aqueous [Ru(C$_{2}$H$_{8}$N$_{2}$)(H$_{2}$O)$_{4}$]²⁺ ion, octahedral, singlet, ligand bound by 2 amine N; ligand, in any protonation state: ethylenediamine by B3LYP-D4/C-PCM with 12 explicit outer waters => mean Ru–N_amine distance 2.098 Å, average Ru–O distance to the coordinated water molecules 2.188 Å, number of hydrogen bonds donated to outer-sphere water molecules 10, number of HOH···solute hydrogen bonds from the outer waters 4
aqueous [Ru(C2H7NO)(H2O)4]²⁺, octahedral, singlet, ligand bound by 1 alcohol OH and 1 amine N, protonated at coordinated alcohol O; ligand, in any protonation state: ethanolamine by B3LYP-D4/C-PCM with 12 explicit outer waters => mean Ru–N_amine distance 2.101 Å, mean bond length from Ru to the ligand's alcohol OH 2.141 Å, average Ru–O distance to the coordinated water molecules 2.168 Å, number of hydrogen bonds donated to outer-sphere water molecules 10, number of HOH···solute hydrogen bonds from the outer waters 4
[Ru(C$_{4}$H$_{13}$N$_{3}$)(H$_{2}$O)$_{3}$]3+ (solvent: water), octahedral, doublet, ligand bound by 3 amine N; ligand, in any protonation state: diethylenetriamine by B3LYP-D4/C-PCM with 12 explicit outer waters => mean Ru–N_amine distance 2.080 Å, average Ru–O distance to the coordinated water molecules 2.104 Å, number of hydrogen bonds donated to outer-sphere water molecules 9, number of HOH···solute hydrogen bonds from the outer waters 2